{"compound": "Rh4Zn3Sb", "space_group": "I4/mmm", "system": "(100) facet, 6.5 Å film", "method": "r²SCAN+D3(BJ)", "γ_surf [J/m2]": 1.99}
{"compound": "Sc5PtIn4", "space_group": "P4/mmm", "system": "(101) surface, 9.6 Å film", "method": "DFT (PBEsol)", "γ_surf [J/m2]": 1.42}
{"compound": "MgNi2Cu3", "space_group": "R-3m", "system": "(0001) facet, 6.3 Å film", "method": "MACE-MPA-0 (machine-learned potential)", "γ_surf [J/m2]": 1.03}
{"compound": "ScNbO4", "space_group": "C2/c", "system": "(010) facet, 10.5 Å film", "method": "DFT (LDA)", "remark": "doubtful: it includes the strain energy of another functional's geometry", "γ_surf [J/m2]": 1.34}
{"compound": "TaCo4Al5", "space_group": "P4/mmm", "system": "(110) facet, 8.0 Å film", "method": "DFT (PBEsol)", "γ_surf [J/m2]": 2.39}
{"compound": "D019 Ti3In", "space_group": "P63/mmc", "system": "(10-10) surface, 5.1 Å film", "method": "DFT (PBEsol)", "γ_surf [J/m2]": 1.75}
{"compound": "InGaAlP3", "space_group": "Cmc21", "system": "(110) facet, 3.9 Å film", "method": "hybrid DFT (HSE06)", "γ_surf [J/m2]": 0.60}
{"compound": "Ag2Cu7", "space_group": "Immm", "system": "(001) facet, 12.5 Å film", "method": "r²SCAN+D4", "γ_surf [J/m2]": 1.29}